AgSO<sub>3</sub>F in P2<sub>1</sub> was studied in r2SCAN, where its ΔH<sub>f</sub> equals -1.29 eV atom⁻¹.
TbYNBr3 in C2/m was studied in r²SCAN+rVV10, where its hole mass along the b-axis equals 0.90 m_0.
Within r2SCAN, Mg<sub>5</sub>ZnGa<sub>4</sub> in P4/mmm is found to have an imaginary part of the interband dielectric function at 3 eV of 13 and an imaginary part of the interband dielectric function at 5 eV of 1.7.
Within r2SCAN, MnPtAu6 in C2/m is found to have a magnetic moment at the Mn site of 4.33 μ_B and a magnetic moment at the Pt site of -0.03 μ_B.
Within r2SCAN, Zr<sub>3</sub>Zn<sub>2</sub>O in P4<sub>1</sub>32 is found to have an average Bader charge of Zr of 1.07 e, an average Bader charge of Zn of -0.85 e and an average Bader charge of O of -1.50 e.
YPaV2O8 in I-4m2 was studied in HSE06, where its calculated min. direct gap equals 1.57 eV and its calculated fundamental gap including spin–orbit effects equals 1.47 eV.
Within r²SCAN+rVV10, LaCeCu2Bi2Sb2 in P4mm is found to have an average volume per atom of 25.2 Å³/atom.
MnFe in P4/mmm was studied in r2SCAN, where its average Bader charge of Mn equals 0.17 e and its average Bader charge of Fe equals -0.17 e.
C<sub>20</sub>H<sub>20</sub>S<sub>2</sub> in P-1 was studied in r²SCAN+rVV10, where its mean Bader atomic volume of carbon equals 9.8 Å^3, its mean Bader atomic volume of hydrogen equals 7.2 Å^3 and its mean Bader atomic volume of sulfur equals 25.0 Å^3.
CsPuSF2 in Cmcm was studied in r2SCAN, where its magnetic moment at the Pu site equals 4.21 μ_B and its magnetic moment at the S site equals -0.07 μ_B.
Within r2SCAN, Ta5Mo4Rh in P4/mmm is found to have a total DOS at the Fermi energy calculated with SOC of 0.52 per eV per atom.
Within r2SCAN, La3Au4Ga7 in C2/m is found to have a lanthanum 5d density of states at the Fermi energy per eV per lanthanum atom of 0.57, a lanthanum 4f density of states at the Fermi energy per eV per lanthanum atom of 0.086, a gold 5d density of states at the Fermi energy per eV per gold atom of 0.080, a gallium 4s density of states at the Fermi energy per eV per gallium atom of 0.050 and a gallium 4p density of states at the Fermi energy per eV per gallium atom of 0.29.